DFT results

When LiCo4GaO8 in F-43m, #216 is calculated with r2SCAN+U, the highest zone-centre line's slope with pressure is 5.37 cm⁻¹ per GPa, the highest zone-centre line's Grüneisen parameter is 1.49, the highest Raman-active line's slope with pressure is 5.37 cm⁻¹ per GPa, the least Grüneisen parameter of a zone-centre line above 50 cm⁻¹ is 0.26, the bulk modulus under hydrostatic pressure is 205 GPa and the highest vibration at Γ, without the longitudinal shift is 739 cm⁻¹. When Ti3Mo2Ge3 in P63/mcm, #193 is calculated with r²SCAN, the highest zone-centre line's slope with pressure is 3.37 cm⁻¹ per GPa, the highest zone-centre line's Grüneisen parameter is 1.71, the highest Raman-active line's slope with pressure is 3.18 cm⁻¹ per GPa, the least Grüneisen parameter of a zone-centre line above 50 cm⁻¹ is 0.18, the bulk modulus under hydrostatic pressure is 168 GPa and the highest vibration at Γ, without the longitudinal shift is 333 cm⁻¹.